First-principles data

Al3As2Sb (space group No. 156), Sn_{Sb}, 1 in 4
functional: r2SCANh
remark: doubtful
calculated widest band gap in the vicinity of the Fermi level: 0.588 eV
net μ_spin per cell: 0.000 Bohr magnetons
highest spin moment of any atom: 0.000 Bohr magnetons

rhombohedral barium titanate
functional: HSEsol
calculated widest band gap in the vicinity of the Fermi level: 4.041 eV
calculated energy gap between occupied and unoccupied states: 4.041 eV
observed: BaTiO3 (perovskite, P4mm): band gap = 3.22 eV

InAl3O6 (space group R3), neutral In-on-Al antisite (site 2 of 3), 40-atom cell
functional: WC
calculated widest band gap in the vicinity of the Fermi level: 3.465 eV
calculated energy gap between occupied and unoccupied states: 3.465 eV

Ge3N8Si3 (space group No. 174)
functional: DFT-PBEsol
calculated widest band gap in the vicinity of the Fermi level: 3.155 eV
calculated energy gap between occupied and unoccupied states: 3.155 eV

SeTeZn2 (space group No. 115), V_{Te}^{×}, 32-atom cell
functional: PBE0@PBE
calculated widest band gap in the vicinity of the Fermi level: 2.776 eV
calculated energy gap between occupied and unoccupied states: 2.776 eV
observed: undoped ZnSe0.5Te0.5 (alloy, F-43m): band gap = 2.12 eV

strontiofluorite (strontium fluoride), In_{Sr}, 1 in 8
functional: HSE06@PBE
calculated widest band gap in the vicinity of the Fermi level: 4.844 eV
calculated energy gap between occupied and unoccupied states: 1.188 eV
net μ_spin per cell: 1 Bohr magnetons
highest spin moment of any atom: 0.343 Bohr magnetons

rock-salt lead telluride, O_{i}^{×}, 32-atom cell
functional: DFT-PBE
calculated widest band gap in the vicinity of the Fermi level: 0.686 eV
calculated energy gap between occupied and unoccupied states: 0.686 eV
observed: undoped PbTe (Fm-3m): band gap = 0.3 eV (approximate)

chromium oxybromide (CrOBr) (space group No. 59)
functional: PBE0
calculated widest band gap in the vicinity of the Fermi level: 3.397 eV
calculated energy gap between occupied and unoccupied states: 3.397 eV
highest spin moment of any atom: 2.956 Bohr magnetons